amorphous SiO2 with 4.1 OH per nm², band of the Hf-N stretch of N bonded to two C and Hf (mixed with the rock of CH3 bonded to N; symmetric N-C stretch of CH3 bonded to N; one mode per cell) at the reacting site before the step O-H* + (O)2Hf(C5H5)(NMe2)* → (O)3Hf(C5H5)* + HNMe2 (earlier: HfCp(NMe2)3 binds at O-H and loses NMe2 as HNMe2, then the grafted group loses NMe2 as HNMe2 to another O-H), 1.5 nm² cell; GGA-PBEsol (remark: such values missed their lab check in r2SCAN+rVV10; one small patch, and a learned potential made the glass); harmonic wavenumber 532 cm-1